PtCu2 (I4/mmm), (001) surface, 19.6 Å film
functional: DFT (PBEsol)
surface energy: 1.9 J/m2

MoN<sub>2</sub>Zr (P-6m2, no. 187), (11-20) surface, 8.8 Å film
functional: PET-OMAD-S (machine-learned potential)
surface energy: 2.3 J/m2

CoFe<sub>2</sub>Pd (P4/mmm, no. 123), (110) surface, 7.8 Å film
functional: r2SCAN meta-GGA
remark: doubtful: it includes the strain energy of another functional's geometry
surface energy: 2.2 J/m2

Nb2WMo2 (R-3m), (0001) surface, 4.6 Å film
functional: optB86b-vdW
remark: doubtful: it includes the strain energy of another functional's geometry
surface energy: 3.5 J/m2

ordered Ge<sub>0.5</sub>Si<sub>0.5</sub>O<sub>2</sub> (I4<sub>1</sub>md, no. 109), (110) surface, 4.3 Å film
functional: PBE+D3
remark: doubtful: it includes the strain energy of another functional's geometry
surface energy: 1.1 J/m2

211 MAX phase vanadium aluminium carbide, (10-10) surface, 7.6 Å film
functional: DFT-LDA
remark: doubtful: it includes the strain energy of another functional's geometry
surface energy: 3.5 J/m2

PdSbTe (P2<sub>1</sub>3, no. 198), (001) surface, 6.6 Å film
functional: DFT (PBE)
surface energy: 0.4 J/m2

zinc-blende titanium(IV) carbide, (110) surface, 5.0 Å film
functional: DFT (PBE)
remark: doubtful: it includes the strain energy of another functional's geometry
surface energy: 2.0 J/m2
measured: TiC (Fm-3m): mean surface energy 1.19 J/m² (face)

CdMgO<sub>3</sub>Zn (P2<sub>1</sub>/m, no. 11), (100) surface, 5.5 Å film
functional: r2SCAN meta-GGA
surface energy: 1.9 J/m2

orthorhombic tridymite (SiO2) (C2221), (110) surface, 4.4 Å film
functional: DFT (PBE)
surface energy: 0.5 J/m2
measured: SiO2 (amorphous): mean surface energy 0.26 J/m² (siloxane (Si-O-Si) surface)

β-beryllium monoxide, (100) surface, 11.5 Å film
functional: SevenNet-l3i5 (machine-learned potential)
surface energy: 0.8 J/m2

PtNiGeSi (P4mm), (110) surface, 9.5 Å film
functional: DFT-LDA
remark: doubtful: it includes the strain energy of another functional's geometry
surface energy: 1.0 J/m2